First-principles data

Formula, Space group, Case, Method, Volume [Å³/atom]
BaSbO3, C2/m, "ε_[001] = +2.25%, uniaxial", HSE06, 15.3
Cr3V3Sb2, R32, at 10 gigapascals, PET-MAD-S 1.6 (machine-learned potential), 13.3
In2SrBa2As4, C2/m, (001) in-plane biaxial strain of +0.8%, PBEsol, 29.4
SnPTe3, P-1, -, r2SCAN, 32.3
Zn2GaMg, Pmma, -, r2SCAN, 16.4
AlPSnS, P3m1, -, LDA, 23.1
Ba3SeO6, R-3, -, WC, 15.9
ZnCaOTe, P6_3mc, -, MACE-MPA-0 (machine-learned potential), 21.9
SnMg2Se4, Fd-3m, (001) in-plane biaxial strain of -0.8%, r2SCAN, 24.6
SnGaLiSe4, C2, -, PBEsol, 25.9
Ni3PdTi2HfP4, Pm, at 8 gigapascals, r2SCAN, 13.6
Pb3BeS4, I-42m, -, PET-OMAD-S (machine-learned potential), 28.0